Computed values

When the aqueous cleavage of the Si-Si bond of SiH(SiH3)(OH)-SiH3 (a cluster model of silicon) by water (3 further explicit waters, in pure water, associative path) is calculated with ωB97M-V/C-PCM//B3LYP-D4 (remark: this method missed its lab check; in ωB97M-V/SMD it lies below a neighboring minimum, so is no barrier from that side), the Gibbs energy of the first transition state relative to the separated reactants (Si-O forms and 2 H transfers, 25 °C) is 96.7 kJ/mol.

When the hydrolytic cleavage of the Ge–F bond of [GeF₄–F]⁻ by aqueous acid (H₃O⁺) (associative attack at 1 molar etchant, with 3 more water molecules included explicitly) is calculated with ωB97M-V/C-PCM//B3LYP-D4 (remark: this method missed its lab check; a structure keeps a stray imaginary mode), the Gibbs energy of the first transition state relative to the separated reactants (Ge-O forms, 25 °C) is 34.6 kJ/mol.

When Si–O bond cleavage in Si(OSiH₃)F₂-OSiH₃ (a cluster model of SiO₂) by H₃PO₄ in aqueous solution (associative attack at 1 molar etchant, with 3 more water molecules included explicitly) is calculated with r²SCAN-D4/SMD//B3LYP-D4 (remark: this method missed its lab check; in ωB97M-V/SMD it lies below a neighboring minimum, so is no barrier from that side), the Gibbs energy of the first transition state relative to the separated reactants (Si-O forms, 25 °C) is 26.5 kJ/mol and the Gibbs energy of the second transition state relative to the separated reactants (2 H transfers, 25 °C) is 42.5 kJ/mol.

We ran PBE0-D3(BJ)/SMD//B3LYP-D4 on the aqueous cleavage of the Si-N bond of SiF3-NHSiH3 (a cluster model of silicon nitride) by acetic acid (associative attack at 1 molar etchant, with 3 more water molecules included explicitly) (remark: this method missed its lab check; no saddle was found, so a constrained structure stands in for it; in ωB97M-V/SMD it lies below a neighboring minimum, so is no barrier from that side) and found that its Gibbs energy of the first transition state relative to the separated reactants (Si-O forms, 25 °C) is 20.6 kJ/mol.

When the aqueous cleavage of the Ge-Si bond of Ge(SiH3)(OH)2-SiH3 (a cluster model of SiGe) by H3PO4 (3 further explicit waters, etchant at 1 mol/L, direct path with no adduct) is calculated with ωB97M-V/C-PCM//B3LYP-D4 (remark: this method missed its lab check; no saddle was found, so a constrained structure stands in for it), the Gibbs energy of the first transition state relative to the separated reactants (Ge-O forms, Ge-Si breaks and H transfer, 25 °C) is 163.8 kJ/mol.

When the Ge-Ge bond oxidation by aqueous H₂O₂ in wet etching of germanium (modeled as a Ge(GeH₃)₂F-GeH₃ cluster) (multistep oxidation in 1 M etchant with 3 extra explicit solvent waters) is calculated with r²SCAN-D4/SMD//B3LYP-D4 (remark: this method missed its lab check; in ωB97M-V/SMD it lies below a neighboring minimum, so is no barrier from that side), the Gibbs energy of the first transition state relative to the separated reactants (Ge-O forms and 2 H transfers, 25 °C) is 58.0 kJ/mol.

We ran DLPNO-CCSD(T)/CBS//B3LYP-D4 plus ωB97M-V/SMD solvation on the aqueous cleavage of the Si-Br bond of Si(SiH3)3-Br (a cluster model of silicon after a halogen's etch) by acid hydrolysis with H3O⁺ (3 further explicit waters, etchant at 1 mol/L, associative path) (remark: this method missed its lab check; no saddle was found, so a constrained structure stands in for it; probably too high, as the hydronium must stay beside the bond) and found that its Gibbs energy of the first transition state relative to the separated reactants (Si-O forms, 25 °C) is 66.9 kJ/mol and its Gibbs energy of the second transition state relative to the separated reactants (Si-Br breaks and H transfer, 25 °C) is 102.4 kJ/mol.

When the oxidation of the Si–H bond in the SiGe cluster model SiH(GeH₃)₂–H by H₂O₂ in aqueous solution (multistep oxidation in 1 M etchant with 3 extra explicit solvent waters) is calculated with r²SCAN-D4/SMD//B3LYP-D4 (remark: this method missed its lab check; in ωB97M-V/SMD it lies below a neighboring minimum, so is no barrier from that side), the Gibbs energy of the first transition state relative to the separated reactants (Si-O forms and 2 H transfers, 25 °C) is 81.4 kJ/mol.

We ran PBE0-D3(BJ)/SMD//B3LYP-D4 on the aqueous cleavage of the Sb-O bond of Sb(OH)2-OSb(OH)2 (a cluster model of the native oxide of a III-V compound of Sb) by HF with H3O⁺ (associative mechanism, 3 additional explicit waters, preformed etchant complex at 1 mol/L) (remark: this method missed its lab check; no saddle was found, so a constrained structure stands in for it) and found that its Gibbs energy of the first transition state relative to the separated reactants (Sb-F forms and H transfer, 25 °C) is 18.4 kJ/mol and its Gibbs energy of the third transition state relative to the separated reactants (Sb-O breaks, 25 °C) is -7.0 kJ/mol.

When aqueous-phase hydrolytic Si–Br bond scission facilitated by HF in the SiH(SiH₃)₂–Br cluster representing a halogen-etched Si surface (associative attack at 1 molar etchant, with 3 more water molecules included explicitly) is calculated with PBE0-D3(BJ)/SMD//B3LYP-D4 (remark: this method missed its lab check; no saddle was found, so a constrained structure stands in for it), the Gibbs energy of the first transition state relative to the separated reactants (Si-O forms, 25 °C) is 34.7 kJ/mol.

When the aqueous cleavage of the Si-Si bond of SiH(NH2)2-SiH3 (a cluster model of silicon-rich nitride) by HF2⁻ (associative attack at 1 molar etchant, with 3 more water molecules included explicitly) is calculated with LC-ωPBE-D3(BJ)/SMD//B3LYP-D4 (remark: this method missed its lab check; in ωB97M-V/SMD it lies below a neighboring minimum, so is no barrier from that side), the Gibbs energy of the first transition state relative to the separated reactants (Si-F forms, 25 °C) is 32.5 kJ/mol.

When hydrolytic scission of the Si–C bond of SiF₃–CH₃, a molecular model of low-k organosilicate glass, promoted by ethylenediamine (EDA) in water (associative attack at 1 molar etchant, with 3 more water molecules included explicitly) is calculated with r²SCAN-D4/SMD//B3LYP-D4 (remark: this method missed its lab check; in ωB97M-V/SMD it lies below a neighboring minimum, so is no barrier from that side), the Gibbs energy of the first transition state relative to the separated reactants (Si-O forms and H transfer, 25 °C) is 30.3 kJ/mol.

We ran PBE0-D3(BJ)/SMD//B3LYP-D4 on HF₂⁻-induced Si–Si cleavage of SiF₃-SiH₃ in water (cluster model for Si) (associative attack at 1 molar etchant, with 3 more water molecules included explicitly) (remark: this method missed its lab check; in ωB97M-V/SMD it lies below a neighboring minimum, so is no barrier from that side) and found that its Gibbs energy of the first transition state relative to the separated reactants (Si-F forms, 25 °C) is 25.2 kJ/mol.

We ran ωB97M-V/SMD//B3LYP-D4 on the aqueous cleavage of the Si-F bond of Si(OSiH3)3-F (a cluster model of fluorinated SiO2) by HO2⁻ (keeping its O-O bond) (3 further explicit waters, etchant at 1 mol/L, associative path) (remark: this method missed its lab check; the vibrations don't confirm a saddle) and found that its Gibbs energy of the first transition state relative to the separated reactants (Si-O forms, 25 °C) is 25.8 kJ/mol.

We ran r²SCAN-D4/SMD//B3LYP-D4 on the aqueous cleavage of the Ge-Ge bond of GeH(GeH3)F-GeH3 (a cluster model of germanium) by water (3 further explicit waters, in pure water, associative path) (remark: this method missed its lab check; no saddle was found, so a constrained structure stands in for it; in ωB97M-V/SMD it lies below a neighboring minimum, so is no barrier from that side) and found that its Gibbs energy of the first transition state relative to the separated reactants (Ge-O forms, 25 °C) is 20.7 kJ/mol.

When the aqueous cleavage of the Si-Si bond of SiH3-SiH3 (a cluster model of silicon) by water (helped by F⁻) (3 extra explicit H2O, [etchant] = 1 M, direct route, no adduct) is calculated with ωB97M-V/SMD//B3LYP-D4 (remark: this method missed its lab check; no saddle was found, so a constrained structure stands in for it), the Gibbs energy of the first transition state relative to the separated reactants (Si-O forms, Si-Si breaks and H transfer, 25 °C) is 102.3 kJ/mol.

When aqueous-phase hydrolytic Si–F bond scission facilitated by HF in the SiH₂(SiH₃)–F cluster representing a halogen-etched Si surface (associative attack at 1 molar etchant, with 3 more water molecules included explicitly) is calculated with ωB97M-V/SMD//B3LYP-D4 (remark: this method missed its lab check; no saddle was found, so a constrained structure stands in for it), the Gibbs energy of the first transition state relative to the separated reactants (Si-O forms, 25 °C) is 36.9 kJ/mol.

We ran LC-ωPBE-D3(BJ)/SMD//B3LYP-D4 on the aqueous cleavage of the Si-H bond of Si(SiH3)(CH3)(OH)-H (a cluster model of silicon with carbon) by F⁻ (associative attack at 1 molar etchant, with 3 more water molecules included explicitly) (remark: this method missed its lab check; in ωB97M-V/SMD it lies below a neighboring minimum, so is no barrier from that side) and found that its Gibbs energy of the first transition state relative to the separated reactants (Si-F forms, 25 °C) is 49.5 kJ/mol and its Gibbs energy of the third transition state relative to the separated reactants (H transfer, 25 °C) is 77.3 kJ/mol.

When the aqueous cleavage of the Si-Br bond of SiH3-Br by acid hydrolysis with H3O⁺ (3 further explicit waters, etchant at 1 mol/L, associative path) is calculated with DLPNO-CCSD(T)/CBS//B3LYP-D4 plus ωB97M-V/SMD solvation (remark: this method missed its lab check; no saddle was found, so a constrained structure stands in for it; probably too high, as the hydronium must stay beside the bond), the Gibbs energy of the first transition state relative to the separated reactants (Si-O forms, 25 °C) is 56.7 kJ/mol.

We ran r²SCAN-D4/SMD//B3LYP-D4 on aqueous-phase scission of the germanium–silicon bond in GeH(GeH₃)(SiH₃)-SiH₃ (a molecular model for SiGe) by the OH⁻ ion (3 extra explicit H2O, [etchant] = 1 M, direct route, no adduct) (remark: this method missed its lab check; no saddle was found, so a constrained structure stands in for it) and found that its Gibbs energy of the first transition state relative to the separated reactants (Ge-O forms, Ge-Si breaks and H transfer, 25 °C) is 133.7 kJ/mol.

When the aqueous cleavage of the Si-N bond of Si(NH2)2-NH in the ring Si(NH2)2NH(SiH2NH)2 (a cluster model of silicon nitride) by F⁻ (3 further explicit waters, etchant at 1 mol/L, associative path) is calculated with ωB97M-V/SMD//B3LYP-D4 (remark: this method missed its lab check; in ωB97M-V/SMD it lies below a neighboring minimum, so is no barrier from that side), the Gibbs energy of the first transition state relative to the separated reactants (Si-F forms, 25 °C) is 49.6 kJ/mol.

We ran DLPNO-CCSD(T)/CBS//B3LYP-D4 plus ωB97M-V/SMD solvation on aqueous-phase scission of the silicon–germanium bond in SiF₃-GeH₃ (a molecular model for SiGe) by the OH⁻ ion (associative attack at 1 molar etchant, with 3 more water molecules included explicitly) (remark: this method missed its lab check; no saddle was found, so a constrained structure stands in for it) and found that its Gibbs energy of the first transition state relative to the separated reactants (Si-O forms, 25 °C) is 46.8 kJ/mol and its Gibbs energy of the fourth transition state relative to the separated reactants (Si-O forms, 25 °C) is -32.6 kJ/mol.

When the aqueous-phase scission of the Si-C linkage by HF in the SiF₃-CH₃ cluster representing a low-κ SiCOH dielectric (1 further explicit water, etchant at 1 mol/L, associative path) is calculated with PBE0-D3(BJ)/SMD//B3LYP-D4 (remark: this method missed its lab check; in ωB97M-V/SMD it lies below a neighboring minimum, so is no barrier from that side), the Gibbs energy of the first transition state relative to the separated reactants (Si-F forms and H transfer, 25 °C) is 51.4 kJ/mol.

When the aqueous cleavage of the Si-O bond of Si(OPO(OH)2)(OSiH3)2-OSiH3 (a cluster model of SiO2) by H3PO4 (associative attack at 1 molar etchant, with 3 more water molecules included explicitly) is calculated with LC-ωPBE-D3(BJ)/SMD//B3LYP-D4 (remark: this method missed its lab check; in ωB97M-V/SMD it lies below a neighboring minimum, so is no barrier from that side), the Gibbs energy of the first transition state relative to the separated reactants (Si-O forms and H transfer, 25 °C) is 9.5 kJ/mol and the Gibbs energy of the second transition state relative to the separated reactants (H transfer, 25 °C) is 24.1 kJ/mol.

We ran r²SCAN-D4/SMD//B3LYP-D4 on the aqueous cleavage of the Si-Ge bond of SiH(GeH3)F-GeH3 (a cluster model of SiGe) by OH⁻ (3 further explicit waters, etchant at 1 mol/L, associative path) (remark: this method missed its lab check; in ωB97M-V/SMD it lies below a neighboring minimum, so is no barrier from that side) and found that its Gibbs energy of the first transition state relative to the separated reactants (Si-O forms and 2 H transfers, 25 °C) is 28.6 kJ/mol.

We ran ωB97M-V/C-PCM//B3LYP-D4 on the cleavage of the Si–N bond of the silicon nitride cluster model Si(NHSiH₃)₂(OH)-NHSiH₃ by H₃PO₄ in aqueous solution (associative attack at 1 molar etchant, with 3 more water molecules included explicitly) (remark: this method missed its lab check; the vibrations don't confirm a saddle) and found that its Gibbs energy of the first transition state relative to the separated reactants (Si-O forms, 25 °C) is 47.1 kJ/mol.

When the aqueous reaction Si(NH₂)F₂-NH₂ + HF + H₃O⁺ (Si–N cleavage, silicon nitride cluster model) (associative mechanism, 3 additional explicit waters, preformed etchant complex at 1 mol/L) is calculated with DLPNO-CCSD(T)/CBS//B3LYP-D4 plus ωB97M-V/SMD solvation (remark: this method missed its lab check; in ωB97M-V/SMD it lies below a neighboring minimum, so is no barrier from that side), the Gibbs energy of the first transition state relative to the separated reactants (Si-F forms and H transfer, 25 °C) is 10.4 kJ/mol, the Gibbs energy of the second transition state relative to the separated reactants (H transfer, 25 °C) is -64.5 kJ/mol and the Gibbs energy of the fourth transition state relative to the separated reactants (H transfer, 25 °C) is -128.2 kJ/mol.

We ran PBE0-D3(BJ)/SMD//B3LYP-D4 on the aqueous oxidation of the Si-As bond of Si(OH)3-AsH2 (a cluster model of arsenic-doped silicon) by H2O2 (multistep oxidation in 1 M etchant with 3 extra explicit solvent waters) (remark: this method missed its lab check; in ωB97M-V/SMD it lies below a neighboring minimum, so is no barrier from that side) and found that its Gibbs energy of the first transition state relative to the separated reactants (Si-O forms and H transfer, 25 °C) is 66.7 kJ/mol and its Gibbs energy of the second transition state relative to the separated reactants (H transfer, 25 °C) is 62.7 kJ/mol.

When the Ge–H oxidation reaction between the germanium model cluster GeH(GeH₃)F-H and H₂O₂ in water (multistep oxidation in 1 M etchant with 3 extra explicit solvent waters) is calculated with ωB97M-V/SMD//B3LYP-D4 (remark: this method missed its lab check; in ωB97M-V/SMD it lies below a neighboring minimum, so is no barrier from that side), the Gibbs energy of the first transition state relative to the separated reactants (Ge-O forms and 2 H transfers, 25 °C) is 66.0 kJ/mol.

We ran LC-ωPBE-D3(BJ)/SMD//B3LYP-D4 on the Si–C bond-breaking reaction of SiF₃-CH₂SiH₃ (a cluster modeling SiC or SiCO) with OH⁻ in water (associative attack at 1 molar etchant, with 3 more water molecules included explicitly) (remark: this method missed its lab check; no saddle was found, so a constrained structure stands in for it) and found that its Gibbs energy of the first transition state relative to the separated reactants (Si-O forms and H transfer, 25 °C) is 38.8 kJ/mol.

We ran r²SCAN-D4/SMD//B3LYP-D4 on the aqueous cleavage of the Si-O bond of SiF2-O in the ring SiF2O(SiH2O)4 (a cluster model of SiO2) by OH⁻ (associative attack at 1 molar etchant, with 3 more water molecules included explicitly) (remark: this method missed its lab check; no saddle was found, so a constrained structure stands in for it) and found that its Gibbs energy of the first transition state relative to the separated reactants (Si-O forms and H transfer, 25 °C) is 33.2 kJ/mol.

When the aqueous cleavage of the Si-F bond of Si(SiH3)3-F (a cluster model of silicon after a halogen's etch) by OH⁻ (no further explicit waters, etchant at 1 mol/L, associative path) is calculated with LC-ωPBE-D3(BJ)/SMD//B3LYP-D4 (remark: this method missed its lab check; no saddle was found, so a constrained structure stands in for it; with so few waters the separated reactants lie too high, so the etchant seems too reactive), the Gibbs energy of the first transition state relative to the separated reactants (Si-O forms, 25 °C) is 24.2 kJ/mol.